Calculated properties

La,Nb-codoped polar orthorhombic ZrO2 (Pca2₁) with 6.25% La and 6.25% Nb on the cation sites ((001) growth plane, 0% biaxial strain, disorder represented by a single quasi-random Zr28La2Nb2O64 supercell) was studied in r²SCAN+rVV10, where its cell volume per cation equals 34.52 Å^3, its mean polar displacement of the anions from their fluorite sites equals 0.277 angstrom and its σ∥ (mean in-plane stress, tensile positive) equals 0.0 GPa. Within r²SCAN+rVV10, HfO2 with tantalum on 12.5% of its cation sites and charge-compensating vacancies on 3.12% of its cation sites, in the polar orthorhombic Pca2_1 phase (cell relaxed to zero stress, single Hf27Ta4O64 SQS, all units switched together via the tetragonal structure) (remark: the tetragonal structure is distorted) is found to have a volume per cation at the transition state of 33.13 Å^3 and a theoretical band gap (at the transition state) of 4.22 eV. Within r²SCAN+rVV10, oxygen-deficient antipolar Pbca HfO2 with cation fractions of 3.12% La and 3.12% Gd compensated by vacancies at 1.56% of the oxygen positions (σ = 0, single SQS configuration, Hf30LaGdO63) is found to have a cell volume per cation of 33.40 Å^3. planar-constrained hexagonal h-Ga0.75Sc0.25N with 8.33% of the cations replaced by In (σ = 0, single SQS configuration, Ga32Sc12In4N48) was studied in r²SCAN+rVV10, where its cell volume per cation equals 23.71 Å^3 and its lattice parameter ratio c/a equals 1.336.